Computed values

1. alpha-Al2O3 (R-3c), La on Al's site next to a vacancy of O, charge +1, spin 1/2, about C1 symmetry, nucleus: Al with 5 O at 1.81 to 1.96 Å, with the most spin: hybrid DFT (HSE06) (remark: the isotropic part lacks core polarization) principal ²⁷Al hyperfine value (smallest in size) 221 MHz, principal ²⁷Al hyperfine value (middle in size) 221 MHz, principal ²⁷Al hyperfine value (largest in size) 276 MHz
2. wurtzite AlN (P63mc), point defect Cr(Al), charge -1, spin 2, about C3v symmetry, nucleus: Al with 4 N at 1.86 to 1.91 Å, 3.08 Å from the atom with the most spin, mean of 3 alike: hybrid DFT (HSE06) (remark: the isotropic part lacks core polarization) principal ²⁷Al hyperfine value (smallest in size) 3.58 MHz, principal ²⁷Al hyperfine value (middle in size) 3.95 MHz, principal ²⁷Al hyperfine value (largest in size) 5.52 MHz